An O atom (bonded to 1 In, 1 Ga and 2 Zn at 1.86 to 2.20 Å) in amorphous InGaZnO4 with a low mass density of 5.53 g cm⁻³ (quenched structure 2, no defects) was studied in LAK on r²SCAN geometries (remark: such values missed their lab check; a learned potential made the glass), where its ¹⁷O quadrupole coupling C_Q (eQV_zz/h) equals 3.60 MHz.

An O atom (bonded to 4 Ga; 3.86 Å from the defect) at interstitial H (charge +1; as a hydroxyl; nearest metals Ga at 2.3 Å, Ga at 2.3 Å, Ga at 2.8 Å, Ga at 2.8 Å and Ga at 3.2 Å) in amorphous-phase Ga2O3 was studied in DFT (r2SCAN) (remark: such values missed their lab check; a learned potential made the glass), where its ¹⁷O quadrupole coupling C_Q (eQV_zz/h) equals -3.08 MHz and its asymmetry parameter η of the electric field gradient tensor equals 0.79.

An O atom (bonded to 2 In and 1 Ga; 3.37 Å from the defect) at an O vacancy holding one H (charge +1; as H on metal; the missing O was bonded to 2 Ga and 1 Zn; nearest metals Ga at 1.8 Å, Zn at 1.9 Å, Ga at 2.6 Å, Ga at 2.7 Å and Ga at 3.7 Å) in amorphous 2:1:1 indium-gallium-zinc oxide was studied in DFT (r2SCAN) (remark: such values missed their lab check; a learned potential made the glass; the sign means little, as η is near 1), where its ¹⁷O quadrupole coupling C_Q (eQV_zz/h) equals 4.35 MHz and its asymmetry parameter η of the electric field gradient tensor equals 1.

Within HSE06 on r²SCAN geometries, an O atom (bonded to 3 In and 1 Zn; 3.77 Å from the defect) at interstitial H (charge -1; as H on metal; nearest metals Zn at 1.8 Å, In at 1.9 Å, Zn at 2.5 Å, In at 2.7 Å and Ga at 3.3 Å) in amorphous 3:1:2 indium-gallium-zinc oxide (remark: such values missed their lab check; a learned potential made the glass; usually not the lowest form at this charge; includes a lasting rearrangement of the glass) is found to have a ¹⁷O quadrupole coupling C_Q (eQV_zz/h) of 2.53 MHz.

Within DFT (r2SCAN), an O atom (bonded to 1 In, 2 Ga and 1 Zn; to 1 In and 2 Ga without the defect; 3.32 Å from the defect) at an O vacancy (charge 0; the missing O was bonded to 1 In, 1 Ga and 2 Zn; nearest metals In at 1.5 Å, Zn at 2.2 Å, Zn at 2.3 Å, Ga at 2.7 Å and Zn at 3.5 Å) in amorphous In-Ga-Zn oxide (In:Ga:Zn = 1:1:2) (remark: such values missed their lab check; a learned potential made the glass) is found to have a ¹⁷O quadrupole coupling C_Q (eQV_zz/h) of 3.16 MHz and an asymmetry parameter η of the electric field gradient tensor of 0.72.

Within DFT (r2SCAN), an O atom (bonded to 1 In, 1 Ga and 1 Zn at 1.88 to 2.13 Å) in amorphous In-Ga-Zn oxide (In:Ga:Zn = 1:4:1) (defect-free, quenched sample 2) (remark: such values missed their lab check; a learned potential made the glass) is found to have a ¹⁷O quadrupole coupling C_Q (eQV_zz/h) of 2.51 MHz and an asymmetry parameter η of the electric field gradient tensor of 0.40.

An O atom (bonded to 3 In and 1 Ga at 2.07 to 2.22 Å) in amorphous 4:1:1 indium-gallium-zinc oxide (quenched structure 2, no defects) was studied in HSE06 on r²SCAN geometries (remark: such values missed their lab check; a learned potential made the glass), where its ¹⁷O quadrupole coupling C_Q (eQV_zz/h) equals -2.06 MHz.

An O atom (bonded to 3 Ga and 1 Zn; 2.90 Å from the defect) at an O vacancy (charge +2; the missing O was bonded to 1 Ga and 3 Zn; nearest metals Zn at 1.9 Å, Zn at 2.4 Å, Ga at 2.8 Å, Zn at 3.0 Å and Zn at 3.1 Å) in amorphous 1:3:6 indium-gallium-zinc oxide was studied in HSE06 on r²SCAN geometries (remark: such values missed their lab check; a learned potential made the glass), where its ¹⁷O quadrupole coupling C_Q (eQV_zz/h) equals 2.01 MHz.